DFT results

At the HSE03 level, a (100) slab of AgLi₃Cl₃Br (space group I4mm, no. 107) (film thickness 10.3 Å) shows a theoretical minimum direct band gap of 4.641 eV.
According to HSE06@PBE, a (0001) slab of tripotassium phosphide (space group P6₃/mmc, no. 194) (film thickness 20.3 Å) has a theoretical minimum direct band gap of 0.887 eV.
At the PBE0@PBE level, the (11-20) surface of wurtzite GaN (space group P63mc) (11.1 Å film) shows a theoretical minimum direct band gap of 3.785 eV. When bulk GaN (P63mc) is measured, the band gap is 3.3 eV (298 K).
According to GGA-PBE, a (111) slab of antifluorite dipotassium hexabromoplatinate (film thickness 6.1 Å) has a theoretical minimum direct band gap of 1.605 eV.